crystal & space group & case & method & remark & result \\
\hline
RbIrS$_{2}$ & R-3m & - & r2SCAN+D3(BJ)-ATM & - & lowest optical phonon at the zone centre (negative if imaginary) 80.74 cm⁻¹; mean electronic relative permittivity 7.893; long-wavelength refractive index (mean over directions) 2.809 \\
dimanganese nitride & P6$_{3}$/mmc & at 2 GPa & PET-OMat-S (machine-learned potential) & - & volume 8.7 Å³/atom \\
K$_{2}$InTlI$_{6}$ & R3 & - & PET-OMat-S (machine-learned potential) & - & shear modulus (Hill average) 4.01 GPa; Young's modulus (Hill average) 10.70 GPa; elastic constant C11 18.05 GPa; elastic constant C12 9.65 GPa; elastic constant C13 8.37 GPa; elastic constant C33 11.31 GPa \\
K$_{2}$ZnSnBi$_{2}$ & P3m1 & - & PET-MAD-S 1.6 (machine-learned potential) & doubtful: the cell is unstable against strain in DFT & shear modulus (Hill average) 6.42 GPa; Young's modulus (Hill average) 17.33 GPa; elastic constant C11 42.42 GPa; elastic constant C12 13.12 GPa; elastic constant C13 8.78 GPa; elastic constant C33 29.90 GPa \\
LiGaSSe & I212121 & -3% biaxial strain in the (010) plane, other dimensions held & HSE06 & - & lowest optical phonon at the zone centre (negative if imaginary) 89.05 cm⁻¹ \\
BaMnSnSb & Cmcm & - & r2SCAN & - & lowest optical phonon at the zone centre (negative if imaginary) 44.98 cm⁻¹ \\
SrMo2Si2C & P4/mmm & +2.4% shear strain between [100] and [001] & r2SCAN & - & density of states within about 0.2 eV of the Fermi level 0.419 states/eV per atom; energy relative to the unstrained cell 2.722 meV/atom; shear stress 2.191 GPa \\
BaCuP & I4$_{1}$md & - & PBEsol & - & shear modulus (Hill average) 37.69 GPa; Young's modulus (Hill average) 94.86 GPa; elastic constant C11 112.0 GPa; elastic constant C12 40.04 GPa; elastic constant C13 38.07 GPa \\